Calculated properties

At the DFT-PBEsol level, the (110) surface of MgAgP (F-43m) (10.7 Å film) shows a surface energy of 0.80 J/m2. At the BLYP level, a (11-20) slab of InTeS2 (R-3m) (film thickness 13.2 Å) (remark: doubtful: it includes the strain energy of another functional's geometry) shows a surface energy of 0.14 J/m2.